Calculations on a (100)-oriented surface of Ba2PbF6 (Immm) (6.4 Å film) with HSE06 yield a surface energy of 0.40 J/m^2.

With r²SCAN+SOC, we obtain for a (010)-oriented surface of Sc3Ta2NbC6 (C2/m) (9.5 Å film) (remark: doubtful: it includes the strain energy of another functional's geometry) a surface energy of 3.21 J/m^2.

Calculations on a (010)-oriented surface of BaC2 (C2/c) (4.7 Å film) with r²SCAN+rVV10+SOC yield a surface energy of 0.72 J/m^2.

With HSE06, we obtain for the (11-20) surface of Ru2CoNi (R-3m) (3.9 Å film) (remark: doubtful: it includes the strain energy of another functional's geometry) a surface energy of 2.23 J/m^2.

Calculations on the (11-20) surface of Pt2AgCu4 (R3m) (6.7 Å film) with EAM (force field) yield a surface energy of 1.97 J/m^2.

With WC, we obtain for the (100) surface of CdZn4O5 (I-4) (3.7 Å film) (remark: doubtful: it includes the strain energy of another functional's geometry) a surface energy of 1.92 J/m^2.

With vdW-DF2, we obtain for a (10-10)-oriented surface of TaIrRh (P6_3/mmc) (15.2 Å film) (remark: doubtful: it includes the strain energy of another functional's geometry) a surface energy of 1.87 J/m^2.

With PET-OMat-S (machine-learned potential), we obtain for a (010)-oriented surface of MoCS (Cmc2_1) (20.2 Å film) a surface energy of 0.45 J/m^2.